Calculated properties

Formula, Symmetry, Theory, Remark, Heat of formation [eV/atom], measured
Ca3TaN3, Cmcm, LDA, doubtful: it includes the strain energy of another functional's geometry, -1.35, -
Sr₂ZnHg₃Al₄, Amm2, r2SCAN, -, -0.36, -
SrMgCu₂Ag₂, P-3m1, r2SCAN, -, -0.08, -
BaSr₅S₂Se₄, C2/m, r2SCAN, -, -2.40, -
RuAgGaAl, F-43m, r2SCAN, -, -0.15, -
Ni₁₀SnGe, C2/m, r²SCAN-L, doubtful: it includes the strain energy of another functional's geometry, -0.08, -
BaSrLa₂I₁₀, C2, LDA, doubtful: it includes the strain energy of another functional's geometry, -1.94, -
CdZn₃S₂Se₂, Amm2, MACE-MPA-0 (machine-learned potential), -, -0.71, -
Cu₃Pd, R-3m, PBEsol, -, 0.00, -
VCu₂, Cmcm, PBEsol, -, 0.16, -
LaTlS₂, R-3m, r2SCAN, -, -1.76, -
MgHgTe₂, C2/m, PET-MAD-S 1.6 (machine-learned potential), -, -0.52, -
MgMoO₄ (magnesium molybdate), Cmcm, r²SCAN+rVV10, -, -2.51, MgMoO4 (C2/m): formation enthalpy -2.384 eV/atom (298 K)
Ti₃TaGe₂, P-3m1, r²SCAN+SOC, -, -0.54, -
BaScSe2F, P4/mmm, PBEsol, -, -2.48, -
AlBNP, Pmm2, r2SCAN, -, -0.40, -